First-principles data

crystal	system	functional	remark	cation interlayer distance d_7,8, counted from the higher-vacuum-level face [Å]
M-phase (P21/c) Hf0.5Zr0.5O2 (110) film with 8 layers of metal ions and vacuum on both sides	cations ordered in alternating Hf and Zr planes, 1 HCl per surface, in-plane cell area 38 Å²	r2SCAN+rVV10	not checked against measurements; sensitive to the arrangement of H	1.399